Computed values

crystal	case	method	remark	+2/0 transition level above the VBM of bixbyite In2O3 [eV]
Sn on In's site with added H near the interface of amorphous Al2O3 on bixbyite In2O3(001)	0.9 Å into the bixbyite In2O3 from interface 1	r²SCAN	one site in one model; one charge is only metastable; the same calculation in HSE06 missed its lab check	2.60